DFT results

MACE-MPA-0 (machine-learned potential) run on trigonal TlSbTeO6 [P312], biaxial ε_∥ = +2%, (0001) plane finished: strain energy E_s = 9.318 meV atom⁻¹, average of the two in-plane principal stresses (tension taken as positive) = 4.220 GPa
r2SCAN+rVV10 run on GeO2 [Pna21], -1% uniaxial strain along [100] finished: strain energy E_s = 0.196 meV atom⁻¹, uniaxial stress (tension positive) = -0.427 GPa
GGA-PBEsol run on orthorhombic InGa6As5Sb2 [Imm2], under biaxial strain of +2% in the (001) plane, other dimensions fixed finished: strain energy E_s = 8.193 meV atom⁻¹, average of the two in-plane principal stresses (tension taken as positive) = 2.505 GPa
GGA-PBEsol run on tetragonal Ga2At3 [I41/amd], biaxial ε_∥ = +1.5%, (110) plane finished: strain energy E_s = 1.542 meV atom⁻¹, average of the two in-plane principal stresses (tension taken as positive) = 0.459 GPa
GGA-PBEsol run on In2Ga2AsSb3 [Pmm2], +2% biaxial strain in the (100) plane finished: strain energy E_s = 6.678 meV atom⁻¹, average of the two in-plane principal stresses (tension taken as positive) = 1.842 GPa
TM run on cubic intermetallic HfAuGa [F-43m], under biaxial strain of +3% in the (001) plane, other dimensions fixed finished: strain energy E_s = 30.72 meV atom⁻¹, average of the two in-plane principal stresses (tension taken as positive) = 7.894 GPa
rVV10 run on trigonal Ga5Al3TeSe7 [P3m1], under biaxial strain of -2.25% in the (0001) plane, other dimensions fixed finished: strain energy E_s = 9.516 meV atom⁻¹, average of the two in-plane principal stresses (tension taken as positive) = -2.702 GPa
PET-MAD-S 1.6 (machine-learned potential) run on rock-salt HfN, under uniaxial strain of +2.4% in the [111] direction finished: strain energy E_s = 4.501 meV atom⁻¹, uniaxial stress (tension positive) = 5.419 GPa
AM05 run on MgMoN2 [P63/mmc], -1.5% biaxial strain in the (10-10) plane finished: strain energy E_s = 7.936 meV atom⁻¹, average of the two in-plane principal stresses (tension taken as positive) = -9.053 GPa
rev-vdW-DF2 run on rhombohedral tin zinc sulfide SnZnS2 [R3m], biaxial ε_∥ = -0.75%, (0001) plane finished: strain energy E_s = 0.965 meV atom⁻¹, average of the two in-plane principal stresses (tension taken as positive) = -0.824 GPa
PET-OMat-S (machine-learned potential) run on rhombohedral Ag3TaSSe3 [R3m], biaxial ε_∥ = -2.25%, (0001) plane finished: strain energy E_s = 2.946 meV atom⁻¹, average of the two in-plane principal stresses (tension taken as positive) = -0.693 GPa
Tersoff (force field) run on 4H-Ge, biaxial ε_∥ = +2.4%, (11-20) plane finished: strain energy E_s = 13.52 meV atom⁻¹, average of the two in-plane principal stresses (tension taken as positive) = 3.820 GPa